DFT results

YPtZn4 in Cmcm
functional: r2SCAN
absorption of a small sphere in water (400 to 700 nm): 22 μm²/μm³
absorption of a small sphere in water (700 to 1350 nm): 2.9 μm²/μm³